We ran r²SCAN on orthorhombic HfW2B3(113) [Cmcm] and found that its work function φ is 4.4 eV.
We ran r²SCAN on the (111) surface of TaW2Mo [C2/m] and found that its work function φ is 4.3 eV.
When tetragonal Ca8As2S5(100) [I4/mmm] is calculated with r²SCAN, the work function φ is 4.8 eV.
We ran r²SCAN on tetragonal LaPt2Si(114) [I41/amd] and found that its work function φ is 3.6 eV.